Calculated properties

Task: estimate the DD-PBE0 on HSE06 geometries result for a Sc atom occupying a Si lattice site in 3C-SiC (F-43m, no. 216) (3C polytype, charge 0, spin 1/2, about C3v symmetry, nucleus: Sc with 4 C at 2.10 to 2.17 Å, part of the defect, 2.17 Å from the atom with the most spin) (remark: not checked against measurements).
Answer: quadrupole coupling eQVzz/h of ⁴⁵Sc -16.8 MHz

Q: What does HSE06 ΔSCF on r2SCAN geometries give for the complex formed by an Al atom occupying a Zn lattice site and a Cu atom occupying a Zn lattice site in wurtzite ZnO (charge 0, atom: O with 1 Al at 1.75 Å and 2 Zn at 1.96 to 1.97 Å, 1.7 Å from the defect) (remark: such values missed their lab check)?
A: The core-level O 1s binding-energy shift (relative to the perfect crystal) is -0.13 eV.

Task: estimate the r2SCAN + a Boltzmann size-effect model result for Lu2Ni2In (Cmmm, no. 65) ((001) top surface, current along [100], single crystal, fully diffuse surfaces, setting with a < b) (remark: not checked against measurements; its bulk resistivity comes from a calculation that missed its lab check).
Answer: thin-film resistivity at 295 K (5 nm thick) 14.0 μΩ cm, thin-film resistivity at 295 K (10 nm thick) 12.3 μΩ cm and thin-film resistivity at 295 K (20 nm thick) 11.2 μΩ cm

Task: estimate the collision-limit rate theory on ωB97M-V//ωB97X-D3(BJ) result for the gas-phase ligand exchange WH2(O)Cl2 + BH3 → WH3(O)Cl + BH2Cl (remark: not checked against measurements; no saddle was found, and the real rate may be far lower).
Answer: log10 of an upper bound on the reaction probability per collision (100 °C, high-pressure limit) -0.1, log10 of an upper bound on the reaction probability per collision (200 °C, high-pressure limit) -0.1, log10 of an upper bound on the reaction probability per collision (300 °C, high-pressure limit) -0.1 and log10 of an upper bound on the reaction probability per collision (400 °C, high-pressure limit) -0.1

Q: What does r2SCAN on HSE06 geometries give for the complex formed by a C atom occupying a B lattice site and an interstitial H atom in BN (F-43m, no. 216) (charge +1, spin 1/2, about C3v symmetry, nucleus: B with 4 N at 1.53 to 1.57 Å, 2.3 Å from the atom with the most spin, mean of 3 alike) (remark: in a test radical the isotropic part was over 25% off the all-electron value)?
A: The isotropic ¹¹B hyperfine coupling a is 20.4 MHz and the axial ¹¹B hyperfine coupling b (A∥ = a + 2b) is 2.28 MHz.

Q: What does LAK ΔSCF on r2SCAN geometries give for an In atom (with a share of the trapped electrons; neighbours O at 2.15, 2.21, 2.34 and 2.45 Å; nearest metal Ga at 3.07 Å; 3.48 Å from the defect) at an O vacancy holding one H (charge -1; as H on metal; the missing O was bonded to 2 In and 1 Ga; nearest metals Ga at 1.8 Å, In at 2.0 Å, In at 2.4 Å, In at 3.4 Å and In at 3.5 Å) in amorphous In-Ga-O with In:Ga = 2:1 (remark: not checked against measurements; a learned potential made the glass; it may ionize in a larger cell; metals trap two of the electrons, and in HSE06 such forms are almost never as stable as charge +1; includes a lasting rearrangement of the glass; without the cell's charged background, about 0.2 eV higher per unit of positive charge)?
A: The core-level In 3d binding-energy shift (relative to its element's mean in the defect-free film) is -0.65 eV.

Q: What does rev-vdW-DF2 give for the reaction CH3CH2OH* → CH2CH2OH* + H* on Ru(0001) precovered with 2.9 PF3 per nm² (1.02 nm² cell)?
A: The C-H distance in the transition state (breaking bond) is 1.53 Å, the magnitude of the transition state's imaginary frequency (rigid slab) is 960 cm-1, the net Bader charge on the adsorbate in the transition state is -0.04 e and the zero-point correction to the forward barrier is -0.15 eV.

Q: What does LAK ΔSCF on r2SCAN geometries give for an O atom (of a hydroxyl; neighbours Zn at 2.01 Å (which has 5 O), In at 2.16 Å (6 O); H at 0.971 Å; 0.97 Å from the defect) at interstitial H (charge -1; as a hydroxyl; nearest metals Zn at 2.2 Å, In at 2.5 Å, Zn at 2.5 Å, Zn at 2.6 Å and Zn at 2.7 Å) in amorphous In-Zn oxide (In:Zn = 1:2) (remark: a learned potential made the glass; it may ionize in a larger cell; metals trap two of the electrons, and in HSE06 such forms are almost never as stable as charge +1; includes a lasting rearrangement of the glass; without the cell's charged background, about 0.2 eV higher per unit of positive charge)?
A: The core-level O 1s binding-energy shift (relative to its element's mean in the defect-free film) is 0.92 eV.

Task: estimate the PBEsol on HSE06 geometries result for the complex formed by a Si-on-N antisite and a Ti atom occupying a Si lattice site in β-Si3N4 (charge +2, spin 3/2, on the N site with 3 Si at a mean 1.74 Å, about Cs symmetry, nucleus: Ti with 5 N at 2.34 to 2.75 Å and 3 Si at 2.56 to 2.66 Å, part of the defect and with the most spin) (remark: transition-metal guests' couplings missed their lab check; the ground state is unsure; much of the isotropic part may be the PAW potential's error; the orbital term is left out, and may be large).
Answer: isotropic ⁴⁷Ti hyperfine coupling a 11.3 MHz

Task: estimate the r2SCAN ΔSCF on r2SCAN+rVV10 geometries result for a C atom (bonded to 2 O, and to O of the surface) of intact adsorbed CO2 on monoclinic HfO2(001) hydroxylated to 7.6 bridged OH groups/nm² (surface concentration Γ = 0.95 nm⁻²) (remark: its lab check passed, but had no case like this; a bond of the surface opens).
Answer: core-level C 1s binding energy (from the vacuum level of the adsorbate-free surface, calibrated to one measured line) 294.25 eV

Task: estimate the DD-r2SCAN result for a Ni atom occupying a Ti lattice site in rutile TiO2 (P42/mnm, no. 136) (spin magnetic moments of 2 and 1 μB in charge states +2 and +1, respectively) (remark: the same atoms are lower as another defect; the spin is unsure; one charge is never the lowest (negative U); depends on the cell's size; the host also self-traps holes; such values missed their lab check).
Answer: vertical photoionization energy (hole release from charge +2) 1.52 eV

Q: What does DFT (r2SCAN) give for the complex formed by a Re atom occupying a Mo lattice site and a Se atom occupying a S lattice site in 2H-MoS2 (P63/mmc, no. 194) (2H polytype, at the measured lattice, charge -1, atom: Se with 2 Mo at 2.52 to 2.56 Å, 1 Re at 2.54 Å and 7 S at 3.01 to 3.23 Å, part of the defect)?
A: The Bader charge of Se (ground state) is -0.38 e.